Computed values

Compound	Symmetry	Case	Functional	Remark	Result
cubic CaF2	Fm-3m, No. 225	O–O complex (O_F–O_F), in its lowest form at each charge	DFT-r2SCAN	the supercell may bias an open shell's anisotropy; not checked against measurements	biaxial strain coefficient of the defect formation energy ((001) plane, tensile positive), lowest value over all orientations, charge state +1, Fermi energy at the valence-band edge -110 meV/%; max. slope of formation energy vs. (001) biaxial tensile strain across orientational variants of the defect, q = +1, EF = VBM -33 meV/%; strain sensitivity of the defect formation energy under [110] uniaxial tensile stress, signed minimum over orientations (q = +1, Fermi level at VBM) -54 meV/%; maximum strain derivative of the defect formation energy over orientations, uniaxial tension along [110], charge state +1, Fermi level at the VBM -5 meV/%
bixbyite In2O3	-	Mg–Zr complex (Mg_In–Zr_In), in its lowest form at each charge	HSEsol	the supercell may bias an open shell's anisotropy; not checked against measurements	biaxial strain coefficient of the defect formation energy ((001) plane, tensile positive), lowest value over all orientations, charge state +1, Fermi energy at the valence-band edge 7 meV/%; max. slope of formation energy vs. (001) biaxial tensile strain across orientational variants of the defect, q = +1, EF = VBM 95 meV/%; strain sensitivity of the defect formation energy under [110] uniaxial tensile stress, signed minimum over orientations (q = +1, Fermi level at VBM) 0 meV/%; maximum strain derivative of the defect formation energy over orientations, uniaxial tension along [110], charge state +1, Fermi level at the VBM 44 meV/%
β-Ga2O3	-	Fe–Zr complex (Fe_Ga–Zr_Ga), in its lowest form at each charge	DFT-r2SCAN	the supercell may bias an open shell's anisotropy; not checked against measurements	formation energy sensitivity to equibiaxial tensile strain in the (001) plane for the defect with charge 0, ∂E_form/∂ε -163 meV/%; strain derivative of the defect formation energy under uniaxial tension along [100], charge state 0 -43 meV/%
rhombohedral LaAlO3	R-3c	F on O's site next to Sr on La's site, in its lowest form at each charge	DD-r2SCAN	rough, as the host's stress is far from linear; the supercell may bias an open shell's anisotropy; depends on the cell's size; not checked against measurements	rate of change of the formation energy with equibiaxial tensile strain in (001), charge +1, Fermi level at the top of the valence band 92 meV/%; strain sensitivity of the defect formation energy under [100] uniaxial tensile stress, signed minimum over orientations (q = +1, Fermi level at VBM) -45 meV/%; maximum strain derivative of the defect formation energy over orientations, uniaxial tension along [100], charge state +1, Fermi level at the VBM 72 meV/%
monoclinic HfO2	P21/c	La on Hf's site next to Ta on Hf's site, in its lowest form at each charge	DD-r2SCAN	the supercell may bias an open shell's anisotropy; not checked against measurements	rate of change of the formation energy with equibiaxial tensile strain in (001), charge -1, Fermi level at the top of the valence band -262 meV/%; strain sensitivity of the charged-state formation energy at the VBM, q = -1, uniaxial tensile stress along [100], signed per unit tensile strain -121 meV/%
MgO	-	Li–Li complex (Li_Mg–Li_Mg), in its lowest form at each charge	DFT-HSE06	the supercell may bias an open shell's anisotropy; not checked against measurements	biaxial strain coefficient of the defect formation energy ((001) plane, tensile positive), lowest value over all orientations, charge state -1, Fermi energy at the valence-band edge -12 meV/%; max. slope of formation energy vs. (001) biaxial tensile strain across orientational variants of the defect, q = -1, EF = VBM -11 meV/%; strain sensitivity of the defect formation energy under [110] uniaxial tensile stress, signed minimum over orientations (q = -1, Fermi level at VBM) -37 meV/%; maximum strain derivative of the defect formation energy over orientations, uniaxial tension along [110], charge state -1, Fermi level at the VBM 25 meV/%
hafnon (HfSiO4)	-	B–P complex (B_Si–P_Si), in its lowest form at each charge	HSEsol	the supercell may bias an open shell's anisotropy; not checked against measurements	rate of change of the formation energy with equibiaxial tensile strain in (001), charge +1, Fermi level at the top of the valence band 49 meV/%; strain sensitivity of the defect formation energy under [100] uniaxial tensile stress, signed minimum over orientations (q = +1, Fermi level at VBM) -6 meV/%; maximum strain derivative of the defect formation energy over orientations, uniaxial tension along [100], charge state +1, Fermi level at the VBM 53 meV/%
HfZrO4	Pc	Sc on Hf's site next to interstitial H, an ordered alloy, in its lowest form at each charge	DFT-HSE06	the supercell may bias an open shell's anisotropy; not checked against measurements	rate of change of the formation energy with equibiaxial tensile strain in (001), charge +1, Fermi level at the top of the valence band -6 meV/%; strain sensitivity of the charged-state formation energy at the VBM, q = +1, uniaxial tensile stress along [100], signed per unit tensile strain -8 meV/%
rutile SnO2	P42/mnm	Fe on Sn's site, in its lowest form at each charge	DFT-r2SCAN	the supercell may bias an open shell's anisotropy; not checked against measurements	rate of change of the formation energy with equibiaxial tensile strain in (001), charge +1, Fermi level at the top of the valence band 128 meV/%; strain sensitivity of the charged-state formation energy at the VBM, q = +1, uniaxial tensile stress along [100], signed per unit tensile strain 26 meV/%
α-quartz SiO2	-	N–N complex (N_O–N_O), in its lowest form at each charge	DD-r2SCAN	the supercell may bias an open shell's anisotropy; depends on the cell's size; not checked against measurements	rate of change of the formation energy with equibiaxial tensile strain in (001), charge +1, Fermi level at the top of the valence band 162 meV/%; strain sensitivity of the defect formation energy under [100] uniaxial tensile stress, signed minimum over orientations (q = +1, Fermi level at VBM) -1 meV/%; maximum strain derivative of the defect formation energy over orientations, uniaxial tension along [100], charge state +1, Fermi level at the VBM 156 meV/%
monoclinic ZrO2	-	Sr–Ti complex (Sr_Zr–Ti_Zr), in its lowest form at each charge	DD-r2SCAN	the pair may not be bound; the supercell may bias an open shell's anisotropy; not checked against measurements	rate of change of the formation energy with equibiaxial tensile strain in (001), charge -3, Fermi level at the top of the valence band -283 meV/%; strain sensitivity of the charged-state formation energy at the VBM, q = -3, uniaxial tensile stress along [100], signed per unit tensile strain -198 meV/%
sapphire (Al2O3)	-	C–C complex (C_Al–C_O), in its lowest form at each charge	DFT-HSE06	the supercell may bias an open shell's anisotropy; not checked against measurements	formation energy sensitivity to equibiaxial tensile strain in the (001) plane for the defect with charge 0, ∂E_form/∂ε 60 meV/%; dE_f/dε for uniaxial stress ∥ [100] (ε > 0 in tension, q = 0, min. over orientations) -3 meV/%; dE_f/dε for uniaxial stress ∥ [100] (ε > 0 in tension, q = 0, max. over orientations) 40 meV/%